Computed values

VN (vanadium nitride) [P-6m2], Co_V, element-rich limits at μi = μi(pure element) or where a vacancy formation energy reaches zero, other compounds neglected
functional: PBEsol on r2SCAN geometries
remark: not checked against measurements
E_sol(Co), V-rich, μ_Co = E_bulk(Co): 3.48 eV
E_sol(Co), N-rich, μ_Co = E_bulk(Co): 0.72 eV

amorphous Si36O75H6 cell representing SiO2 with one OH per six silicon atoms, one CO molecule, site of lowest insertion energy in one supercell, nearest atom of the unperturbed glass 3 Å from its center, tightest contact O–O 3.06 Å
functional: rev-vdW-DF2 on r2SCAN+rVV10 geometries
remark: not checked against measurements; the glass is a bond-switching model
incorporation energy relative to the isolated gas species (negative if bound): -0.26 eV

hydrogen-free silicon oxycarbide glass with 9 atomic percent carbon (simulated as Si42C10O64), one NH3 molecule, lowest-energy site in one cell, centered 2.42 Å from the nearest atom of the pristine glass, shortest contact N–Si 2.03 Å
functional: r2SCAN+rVV10
remark: not checked against measurements; the glass is a bond-switching model; for the intact gas, which may also react with the glass
incorporation energy relative to the isolated gas species (negative if bound): -0.76 eV
change in zero-point energy on dissolution: 0.16 eV

OSG network (SiCOH) of composition Si27C18O45H54 with 1.5 silicon atoms per CH3 group, one Ne atom, lowest-energy site in one cell, centered 2.84 Å from the nearest atom of the pristine glass, shortest contact Ne–H 2.85 Å
functional: r2SCAN on r2SCAN+rVV10 geometries
remark: not checked against measurements; the glass is a bond-switching model
incorporation energy relative to the isolated gas species (negative if bound): -0.06 eV